Relaxed structures from a DFT study of a CuInP2S6-type monolayer of CuLaP2Se6

They can include metastable forms, forms that only their symmetry keeps from distorting, and reference structures, such as a clean host or a free molecule. Many lattices were held, and may come from another functional.

A free-standing sheet (1 Cu, 1 La, 2 P and 6 Se atoms), relaxed in r2SCAN+rVV10 with the lattice free:
10
Lattice="5.717 -3.3007 0 5.717 3.3007 0 0 0 18" pbc="T T F"
Se 5.24 -1.257 7.228
Se 2.008 -0.609 7.228
Se 4.186 1.866 7.228
P 0 0 7.786
La 7.623 0 8.544
P 0 0 10.056
Cu 3.811 0 10.244
Se 7.493 -2.164 10.766
Se 9.562 0.97 10.766
Se 5.813 1.194 10.766

A free-standing sheet (1 Cu, 1 La, 2 P and 6 Se atoms), relaxed in r2SCAN+rVV10:
10
Lattice="5.717 -3.3007 0 5.717 3.3007 0 0 0 18" pbc="T T F"
Se 5.446 -1.211 7.249
Se 1.945 -0.81 7.249
Se 4.043 2.021 7.249
P 0 0 7.863
Cu 3.811 0 9
La 7.623 0 9
P 0 0 10.137
Se 4.043 -2.021 10.751
Se 1.945 0.81 10.751
Se 5.446 1.211 10.751

A free-standing sheet (1 Cu, 1 La, 2 P and 6 Se atoms), relaxed in r2SCAN+rVV10:
10
Lattice="5.717 -3.3007 0 5.717 3.3007 0 0 0 18" pbc="T T F"
Se 5.238 -1.257 7.238
Se 2.004 -0.609 7.229
Se 4.184 1.866 7.237
P 5.716 3.3 7.793
La 7.622 0.003 8.55
P 0.002 0 10.063
Cu 3.815 -0.001 10.248
Se 7.495 -2.165 10.771
Se 9.563 0.969 10.773
Se 5.814 1.195 10.775

A free-standing sheet (1 Cu, 1 La, 2 P and 6 Se atoms), relaxed in r2SCAN+rVV10 with the lattice free:
10
Lattice="5.7111 -3.2973 0 5.7111 3.2973 0 0 0 18" pbc="T T F"
Se 5.439 -1.208 7.247
Se 1.945 -0.809 7.247
Se 4.038 2.017 7.247
P 0 0 7.862
Cu 3.807 0 9
La 7.615 0 9
P 0 0 10.138
Se 4.038 -2.017 10.753
Se 1.945 0.809 10.753
Se 5.439 1.208 10.753

A free-standing sheet (1 Cu, 1 La, 2 P and 6 Se atoms), relaxed in r2SCAN+rVV10:
10
Lattice="5.717 -3.3007 0 5.717 3.3007 0 0 0 18" pbc="T T F"
Se 5.432 -1.239 7.197
Se 1.862 -0.839 7.215
Se 3.972 1.992 7.277
P 5.668 3.265 7.862
Cu 4.304 0 9
La 7.564 0 9
P 5.668 -3.265 10.138
Se 3.972 -1.992 10.723
Se 1.862 0.839 10.785
Se 5.432 1.239 10.803

A free-standing sheet (1 Cu, 1 La, 2 P and 6 Se atoms), relaxed in r2SCAN+rVV10:
10
Lattice="5.717 -3.3007 0 5.717 3.3007 0 0 0 18" pbc="T T F"
Se 5.558 -1.305 7.13
Se 1.988 -0.889 7.192
Se 4.075 1.95 7.352
P 5.772 3.267 7.861
Cu 3.361 0 9
La 7.59 0 9
P 5.772 -3.267 10.139
Se 4.075 -1.95 10.648
Se 1.988 0.889 10.808
Se 5.558 1.305 10.87

A free-standing sheet (1 Cu, 1 La, 2 P and 6 Se atoms), relaxed in r2SCAN+rVV10 while held at one point of the path of reversal:
10
Lattice="5.717 -3.3007 0 5.717 3.3007 0 0 0 18" pbc="T T F"
Se 5.552 -1.298 7.155
Se 1.983 -0.885 7.204
Se 4.074 1.953 7.369
P 5.768 3.27 7.878
Cu 3.365 -0.024 9.016
La 7.593 0.006 9.016
P 5.774 -3.266 10.156
Se 4.076 -1.951 10.67
Se 1.992 0.889 10.818
Se 5.558 1.306 10.887

A free-standing sheet (2 Cu, 2 La, 4 P and 12 Se atoms), relaxed in r2SCAN+rVV10:
20
Lattice="5.717 -3.3007 0 11.4339 6.6014 0 0 0 18" pbc="T T F"
Se 9.988 5.55 6.585
Se 6.15 -1.251 6.734
Se 13.541 5.371 6.798
P 0.307 -0.067 7.389
Se 10.956 2.024 7.473
Se 4.025 1.945 7.777
Cu 4.14 -0.507 7.892
Se 7.721 2.787 7.955
P 11.315 0.075 8.345
La 13.594 2.897 8.667
La 7.146 0.018 9.333
P 0.124 -0.065 9.655
Se 4.27 -1.822 10.045
Cu 8.924 3.332 10.107
Se 11.105 4.459 10.222
Se 1.992 0.598 10.527
P 11.222 0.232 10.61
Se 9.315 1.21 11.202
Se 12.993 1.399 11.266
Se 5.529 1.522 11.415

A free-standing sheet (2 Cu, 2 La, 4 P and 12 Se atoms), relaxed in r2SCAN+rVV10:
20
Lattice="5.717 -3.3007 0 11.4339 6.6014 0 0 0 18" pbc="T T F"
Se 5.24 -1.257 7.231
Se 2.008 -0.609 7.231
Se 4.186 1.866 7.231
Se 10.957 2.043 7.231
Se 7.725 2.692 7.231
Se 9.903 5.167 7.231
P 0 0 7.789
P 5.717 3.301 7.789
La 7.623 0 8.547
La 13.34 3.301 8.547
P 0 0 10.059
P 5.717 3.301 10.059
Cu 3.811 0 10.247
Cu 9.528 3.301 10.247
Se 7.493 -2.164 10.769
Se 9.562 0.97 10.769
Se 13.21 1.137 10.769
Se 5.813 1.194 10.769
Se 15.279 4.27 10.769
Se 11.53 4.495 10.769

A free-standing sheet (1 Cu, 1 La, 2 P and 6 Se atoms), relaxed in r2SCAN with the lattice free:
10
Lattice="5.7456 -3.3172 0 5.7456 3.3172 0 0 0 18" pbc="T T F"
Se 5.289 -1.27 7.288
Se 2.002 -0.628 7.288
Se 4.201 1.898 7.288
P 0 0 7.848
La 7.661 0 8.623
P 0 0 10.123
Cu 3.83 0 10.351
Se 7.526 -2.187 10.837
Se 9.622 0.977 10.837
Se 5.834 1.21 10.837

A free-standing sheet (1 Cu, 1 La, 2 P and 6 Se atoms), relaxed in r2SCAN:
10
Lattice="5.7456 -3.3172 0 5.7456 3.3172 0 0 0 18" pbc="T T F"
Se 5.48 -1.226 7.252
Se 1.944 -0.815 7.252
Se 4.067 2.041 7.252
P 0 0 7.864
Cu 3.83 0 9
La 7.661 0 9
P 0 0 10.136
Se 4.067 -2.041 10.748
Se 1.944 0.815 10.748
Se 5.48 1.226 10.748

A free-standing sheet (1 Cu, 1 La, 2 P and 6 Se atoms), relaxed in r2SCAN:
10
Lattice="5.7456 -3.3172 0 5.7456 3.3172 0 0 0 18" pbc="T T F"
Se 5.287 -1.269 7.232
Se 1.998 -0.629 7.223
Se 4.198 1.898 7.232
P 5.744 3.317 7.789
La 7.66 0.004 8.565
P 0.002 0 10.064
Cu 3.834 -0.001 10.291
Se 7.528 -2.189 10.776
Se 9.624 0.976 10.779
Se 5.835 1.211 10.78

A free-standing sheet (1 Cu, 1 La, 2 P and 6 Se atoms), relaxed in r2SCAN with the lattice free:
10
Lattice="5.7423 -3.3153 0 5.7423 3.3153 0 0 0 18" pbc="T T F"
Se 5.476 -1.224 7.251
Se 1.944 -0.815 7.251
Se 4.064 2.039 7.251
P 0 0 7.864
Cu 3.828 0 9
La 7.656 0 9
P 0 0 10.136
Se 4.064 -2.039 10.749
Se 1.944 0.815 10.749
Se 5.476 1.224 10.749

A free-standing sheet (1 Cu, 1 La, 2 P and 6 Se atoms), relaxed in r2SCAN:
10
Lattice="5.7456 -3.3172 0 5.7456 3.3172 0 0 0 18" pbc="T T F"
Se 5.467 -1.254 7.198
Se 1.847 -0.852 7.208
Se 3.991 2.008 7.282
P 5.691 3.279 7.863
Cu 4.37 0 9
La 7.604 0 9
P 5.691 -3.279 10.137
Se 3.991 -2.008 10.718
Se 1.847 0.852 10.792
Se 5.467 1.254 10.802

A free-standing sheet (1 Cu, 1 La, 2 P and 6 Se atoms), relaxed in r2SCAN:
10
Lattice="5.7456 -3.3172 0 5.7456 3.3172 0 0 0 18" pbc="T T F"
Se 5.598 -1.32 7.131
Se 1.988 -0.896 7.196
Se 4.1 1.971 7.353
P 5.8 3.284 7.861
Cu 3.357 0 9
La 7.635 0 9
P 5.8 -3.284 10.139
Se 4.1 -1.971 10.647
Se 1.988 0.896 10.804
Se 5.598 1.32 10.869

A free-standing sheet (1 Cu, 1 La, 2 P and 6 Se atoms), relaxed in r2SCAN while held at one point of the path of reversal:
10
Lattice="5.7456 -3.3172 0 5.7456 3.3172 0 0 0 18" pbc="T T F"
Se 5.596 -1.315 7.153
Se 1.984 -0.894 7.209
Se 4.099 1.974 7.369
P 0.052 -0.031 7.877
Cu 3.359 -0.023 9.018
La 7.637 0.005 9.017
P 5.802 -3.282 10.156
Se 4.101 -1.97 10.667
Se 1.991 0.896 10.815
Se 5.599 1.323 10.887

A free-standing sheet (2 Cu, 2 La, 4 P and 12 Se atoms), relaxed in r2SCAN:
20
Lattice="5.7456 -3.3172 0 11.4913 6.6345 0 0 0 18" pbc="T T F"
Se 10.04 5.61 6.569
Se 2.108 -1.214 6.801
Se 6.179 -1.249 6.753
P 0.302 -0.055 7.39
Se 11.022 2.003 7.46
Se 4.049 1.952 7.796
Cu 4.157 -0.508 7.892
Se 7.75 2.776 7.955
P 11.379 0.06 8.344
La 13.652 2.919 8.644
La 7.194 0.013 9.356
P 11.599 6.567 9.655
Se 4.275 -1.852 10.045
Cu 8.971 3.346 10.107
Se 11.156 4.482 10.203
Se 1.969 0.595 10.54
P 11.293 0.235 10.61
Se 9.386 1.218 11.199
Se 13.066 1.41 11.247
Se 5.583 1.548 11.43

A free-standing sheet (2 Cu, 2 La, 4 P and 12 Se atoms), relaxed in r2SCAN:
20
Lattice="5.7456 -3.3172 0 11.4913 6.6345 0 0 0 18" pbc="T T F"
Se 5.289 -1.27 7.226
Se 2.002 -0.628 7.226
Se 4.201 1.898 7.226
Se 11.034 2.047 7.226
Se 7.747 2.689 7.226
Se 9.947 5.215 7.226
P 0 0 7.786
P 5.746 3.317 7.786
La 7.661 0 8.56
La 13.406 3.317 8.56
P 0 0 10.06
P 5.746 3.317 10.06
Cu 3.83 0 10.289
Cu 9.576 3.317 10.289
Se 7.526 -2.187 10.774
Se 9.622 0.977 10.774
Se 13.272 1.13 10.774
Se 5.834 1.21 10.774
Se 15.368 4.294 10.774
Se 11.58 4.528 10.774

A free-standing sheet (1 Cu, 1 La, 2 P and 6 Se atoms), relaxed in PBEsol with the lattice free:
10
Lattice="5.6541 -3.2644 0 5.6541 3.2644 0 0 0 18" pbc="T T F"
Se 5.117 -1.213 7.333
Se 2.045 -0.561 7.333
Se 4.146 1.774 7.333
P 0 0 7.867
La 7.539 0 8.577
P 0 0 10.128
Cu 3.769 0 10.271
Se 7.426 -2.094 10.826
Se 9.408 0.95 10.826
Se 5.782 1.144 10.826

A free-standing sheet (1 Cu, 1 La, 2 P and 6 Se atoms), relaxed in PBEsol:
10
Lattice="5.6541 -3.2644 0 5.6541 3.2644 0 0 0 18" pbc="T T F"
Se 5.353 -1.162 7.256
Se 1.971 -0.79 7.256
Se 3.984 1.952 7.256
P 0 0 7.861
Cu 3.769 0 9
La 7.539 0 9
P 0 0 10.139
Se 3.984 -1.952 10.744
Se 1.971 0.79 10.744
Se 5.353 1.162 10.744

A free-standing sheet (1 Cu, 1 La, 2 P and 6 Se atoms), relaxed in PBEsol:
10
Lattice="5.6541 -3.2644 0 5.6541 3.2644 0 0 0 18" pbc="T T F"
Se 2.039 -0.561 7.248
Se 5.113 -1.213 7.262
Se 4.143 1.773 7.26
P 11.306 -0.001 7.791
La 7.537 0.003 8.5
P 0.003 0 10.052
Cu 3.775 -0.001 10.196
Se 7.43 -2.094 10.747
Se 9.41 0.948 10.75
Se 5.785 1.145 10.753

A free-standing sheet (1 Cu, 1 La, 2 P and 6 Se atoms), relaxed in PBEsol with the lattice free:
10
Lattice="5.6535 -3.264 0 5.6535 3.264 0 0 0 18" pbc="T T F"
Se 5.352 -1.162 7.255
Se 1.971 -0.79 7.255
Se 3.984 1.952 7.255
P 0 0 7.86
Cu 3.769 0 9
La 7.538 0 9
P 0 0 10.14
Se 3.984 -1.952 10.745
Se 1.971 0.79 10.745
Se 5.352 1.162 10.745

A free-standing sheet (1 Cu, 1 La, 2 P and 6 Se atoms), relaxed in PBEsol:
10
Lattice="5.6541 -3.2644 0 5.6541 3.2644 0 0 0 18" pbc="T T F"
Se 5.345 -1.191 7.203
Se 1.923 -0.801 7.248
Se 3.927 1.934 7.28
P 5.62 3.234 7.861
Cu 4.135 0 9
La 7.469 0 9
P 5.62 -3.234 10.139
Se 3.927 -1.934 10.72
Se 1.923 0.801 10.752
Se 5.345 1.191 10.797

A free-standing sheet (1 Cu, 1 La, 2 P and 6 Se atoms), relaxed in PBEsol:
10
Lattice="5.6541 -3.2644 0 5.6541 3.2644 0 0 0 18" pbc="T T F"
Se 5.453 -1.25 7.151
Se 2.005 -0.869 7.188
Se 4.014 1.884 7.355
P 5.707 3.232 7.859
Cu 3.363 0 9
La 7.512 0 9
P 5.707 -3.232 10.141
Se 4.014 -1.884 10.645
Se 2.005 0.869 10.812
Se 5.453 1.25 10.849

A free-standing sheet (1 Cu, 1 La, 2 P and 6 Se atoms), relaxed in PBEsol while held at one point of the path of reversal:
10
Lattice="5.6541 -3.2644 0 5.6541 3.2644 0 0 0 18" pbc="T T F"
Se 5.448 -1.244 7.176
Se 2.001 -0.865 7.203
Se 4.014 1.885 7.371
P 5.704 3.234 7.877
Cu 3.367 -0.011 9.016
La 7.516 0.004 9.017
P 0.054 0.031 10.158
Se 4.015 -1.886 10.667
Se 2.006 0.868 10.824
Se 5.454 1.249 10.865

A free-standing sheet (2 Cu, 2 La, 4 P and 12 Se atoms), relaxed in PBEsol:
20
Lattice="5.6541 -3.2644 0 11.3082 6.5288 0 0 0 18" pbc="T T F"
Se 9.866 5.428 6.608
Se 6.114 -1.256 6.689
Se 13.427 5.231 6.783
P 0.329 -0.104 7.384
Se 10.808 2.087 7.528
Cu 4.122 -0.516 7.842
Se 3.961 1.916 7.759
Se 7.683 2.824 7.99
P 11.177 0.104 8.354
La 13.476 2.832 8.714
La 7.023 0.028 9.286
P 0.156 -0.062 9.645
Se 4.259 -1.727 10.01
Cu 8.8 3.311 10.157
Se 10.987 4.388 10.241
Se 2.057 0.61 10.472
P 11.053 0.233 10.616
Se 9.125 1.186 11.217
Se 12.817 1.402 11.311
Se 5.421 1.465 11.392

A free-standing sheet (2 Cu, 2 La, 4 P and 12 Se atoms), relaxed in PBEsol:
20
Lattice="5.6541 -3.2644 0 11.3082 6.5288 0 0 0 18" pbc="T T F"
Se 5.117 -1.213 7.253
Se 2.045 -0.561 7.253
Se 4.146 1.774 7.253
Se 10.771 2.051 7.253
Se 7.699 2.704 7.253
Se 9.8 5.038 7.253
P 0 0 7.787
P 5.654 3.264 7.787
La 7.539 0 8.498
La 13.193 3.264 8.498
P 0 0 10.048
P 5.654 3.264 10.048
Cu 3.769 0 10.191
Cu 9.423 3.264 10.191
Se 7.426 -2.094 10.747
Se 9.408 0.95 10.747
Se 5.782 1.144 10.747
Se 13.08 1.171 10.747
Se 15.062 4.214 10.747
Se 11.436 4.409 10.747

A free-standing sheet (1 Cu, 1 La, 2 P and 6 Se atoms), relaxed in LDA with the lattice free:
10
Lattice="5.6041 -3.2356 0 5.6041 3.2356 0 0 0 18" pbc="T T F"
Se 5.049 -1.198 7.35
Se 2.042 -0.538 7.35
Se 4.117 1.736 7.35
P 0 0 7.88
La 7.472 0 8.547
P 0 0 10.127
Cu 3.736 0 10.291
Se 7.369 -2.057 10.808
Se 9.306 0.939 10.808
Se 5.742 1.118 10.808

A free-standing sheet (1 Cu, 1 La, 2 P and 6 Se atoms), relaxed in LDA:
10
Lattice="5.6041 -3.2356 0 5.6041 3.2356 0 0 0 18" pbc="T T F"
Se 5.29 -1.14 7.269
Se 1.972 -0.776 7.269
Se 3.946 1.916 7.269
P 0 0 7.864
Cu 3.736 0 9
La 7.472 0 9
P 0 0 10.136
Se 3.946 -1.916 10.731
Se 1.972 0.776 10.731
Se 5.29 1.14 10.731

A free-standing sheet (1 Cu, 1 La, 2 P and 6 Se atoms), relaxed in LDA:
10
Lattice="5.6041 -3.2356 0 5.6041 3.2356 0 0 0 18" pbc="T T F"
Se 5.046 -1.198 7.278
Se 2.037 -0.539 7.267
Se 4.114 1.735 7.28
P 5.602 3.235 7.805
La 7.47 0.003 8.471
P 0.002 0 10.052
Cu 3.741 0 10.217
Se 7.372 -2.058 10.729
Se 9.307 0.939 10.731
Se 5.745 1.119 10.735

A free-standing sheet (1 Cu, 1 La, 2 P and 6 Se atoms), relaxed in LDA with the lattice free:
10
Lattice="5.6002 -3.2333 0 5.6002 3.2333 0 0 0 18" pbc="T T F"
Se 5.286 -1.138 7.268
Se 1.971 -0.776 7.268
Se 3.943 1.914 7.268
P 0 0 7.864
Cu 3.733 0 9
La 7.467 0 9
P 0 0 10.136
Se 3.943 -1.914 10.732
Se 1.971 0.776 10.732
Se 5.286 1.138 10.732

A free-standing sheet (1 Cu, 1 La, 2 P and 6 Se atoms), relaxed in LDA:
10
Lattice="5.6041 -3.2356 0 5.6041 3.2356 0 0 0 18" pbc="T T F"
Se 5.282 -1.161 7.229
Se 1.946 -0.777 7.274
Se 3.905 1.908 7.287
P 5.582 3.215 7.865
Cu 3.994 0 9
La 7.409 0 9
P 5.582 -3.215 10.135
Se 3.905 -1.908 10.713
Se 1.946 0.777 10.726
Se 5.282 1.161 10.771

A free-standing sheet (1 Cu, 1 La, 2 P and 6 Se atoms), relaxed in LDA:
10
Lattice="5.6041 -3.2356 0 5.6041 3.2356 0 0 0 18" pbc="T T F"
Se 5.369 -1.206 7.198
Se 1.997 -0.842 7.207
Se 3.978 1.856 7.346
P 0.045 -0.024 7.864
Cu 3.378 0 9
La 7.469 0 9
P 0.045 0.024 10.136
Se 3.978 -1.856 10.654
Se 1.997 0.842 10.793
Se 5.369 1.206 10.802

A free-standing sheet (1 Cu, 1 La, 2 P and 6 Se atoms), relaxed in LDA while held at one point of the path of reversal:
10
Lattice="5.6041 -3.2356 0 5.6041 3.2356 0 0 0 18" pbc="T T F"
Se 5.362 -1.199 7.225
Se 1.994 -0.837 7.223
Se 3.977 1.858 7.36
P 0.041 -0.021 7.881
Cu 3.387 -0.009 9.015
La 7.474 0.003 9.017
P 0.045 0.022 10.154
Se 3.978 -1.859 10.678
Se 1.999 0.84 10.804
Se 5.368 1.203 10.816

A free-standing sheet (2 Cu, 2 La, 4 P and 12 Se atoms), relaxed in LDA:
20
Lattice="5.6041 -3.2356 0 11.2083 6.4711 0 0 0 18" pbc="T T F"
Se 9.784 5.331 6.65
Se 6.059 -1.258 6.687
Se 13.33 5.166 6.799
P 0.337 -0.122 7.395
Se 10.704 2.099 7.545
Se 3.922 1.895 7.75
Cu 4.098 -0.504 7.835
Se 7.633 2.822 8.009
P 11.073 0.116 8.356
La 13.365 2.801 8.738
La 6.952 0.033 9.262
P 0.168 -0.059 9.644
Se 4.232 -1.685 9.991
Cu 8.722 3.297 10.165
Se 10.889 4.345 10.25
Se 2.07 0.613 10.455
P 10.934 0.231 10.605
Se 9.018 1.185 11.201
Se 12.693 1.383 11.312
Se 5.329 1.432 11.35

A free-standing sheet (2 Cu, 2 La, 4 P and 12 Se atoms), relaxed in LDA:
20
Lattice="5.6041 -3.2356 0 11.2083 6.4711 0 0 0 18" pbc="T T F"
Se 5.049 -1.198 7.271
Se 2.042 -0.538 7.271
Se 4.117 1.736 7.271
Se 10.654 2.038 7.271
Se 7.646 2.697 7.271
Se 9.721 4.972 7.271
P 0 0 7.801
P 5.604 3.236 7.801
La 7.472 0 8.468
La 13.076 3.236 8.468
P 0 0 10.048
P 5.604 3.236 10.048
Cu 3.736 0 10.212
Cu 9.34 3.236 10.212
Se 7.369 -2.057 10.729
Se 9.306 0.939 10.729
Se 5.742 1.118 10.729
Se 12.973 1.178 10.729
Se 14.91 4.175 10.729
Se 11.346 4.354 10.729

A free-standing sheet (2 Cu, 2 La, 4 P and 12 Se atoms), loosely relaxed in r2SCAN+rVV10:
20
Lattice="11.4339 -6.6014 0 5.717 3.3007 0 0 0 18" pbc="T T F"
Se 5.63 -1.542 6.578
Se 13.089 -1.419 6.732
Se 9.41 -1.227 6.79
P 11.319 -0.251 7.383
Se 2.079 -0.617 7.467
Se 11.192 -4.479 7.777
Cu 9.01 -3.338 7.899
Se 4.358 1.802 7.945
P 0.212 0.044 8.342
La 7.244 -0.039 8.662
La 13.678 -2.926 9.328
P 11.406 -0.094 9.649
Se 7.811 -2.806 10.045
Cu 4.219 0.498 10.09
Se 4.116 -1.962 10.213
Se 11.044 -2.042 10.523
P 0.391 0.041 10.607
Se 2.191 1.206 11.2
Se 6.234 1.225 11.258
Se 10.071 -5.579 11.411

A free-standing sheet (2 Cu, 2 La, 4 P and 12 Se atoms), loosely relaxed in r2SCAN+rVV10:
20
Lattice="5.717 -3.3007 0 11.4339 6.6014 0 0 0 18" pbc="T T F"
Se 4.12 2.21 6.717
Se 7.644 2.309 6.807
Se 11.476 2.162 6.912
Se 1.43 -0.099 7.113
P 5.809 3.337 7.502
Se 9.561 5.086 7.655
Se 4.434 -1.198 7.785
P 16.69 3.365 8.154
La 7.426 -0.345 8.347
Cu 9.516 2.518 8.306
La 13.324 3.793 8.836
P 11.392 0.055 9.762
Cu 3.849 -0.172 10.083
Se 9.435 1.031 10.182
P 17.09 3.282 10.405
Se 13.071 1.156 10.52
Se 5.772 1.25 10.488
Se 7.576 -2.222 10.747
Se 11.463 4.518 11.039
Se 15.302 4.282 11.25
